DFT results

| Compound | Symmetry | Theory | Remark | Result |
|---|---|---|---|---|
| NaAg3HfTe4 | P-43m | r2SCAN meta-GGA | - | maximum directional lattice thermal conductivity at 300 K from the Boltzmann transport equation with r2SCAN 0.81 W/mK |
| Li2ZnSnSe4 | I-42m | r²SCAN+rVV10 | - | lattice thermal conductivity along the a axis at 300 K from the Boltzmann transport equation with r2SCAN 11.74 W/mK; lattice contribution to the thermal conductivity along b at 300 K (Boltzmann transport, r2SCAN meta-GGA) 11.74 W/mK; c-axis phonon thermal conductivity κph at T = 300 K (Boltzmann transport equation, r²SCAN meta-GGA) 5.88 W/mK; MFP below which phonons contribute 50% of κ_lat at 300 K (r²SCAN, BTE) 67.7 nm; mean κ_lat at 300 K with no phonon–isotope scattering (r2SCAN phonon BTE) 10.27 W/mK; relative weight of four-phonon processes in the scattering of heat-conducting phonons at 300 K (r2SCAN Boltzmann transport) 19.1 % |
| SrSmCoO4 | I4mm | HSE06 hybrid DFT | 4f levels left out | calculated bandgap 2.92 eV |
| SrMg2O3 | Immm | r2SCAN meta-GGA | - | shear modulus of elasticity 76 GPa; elastic modulus 189 GPa |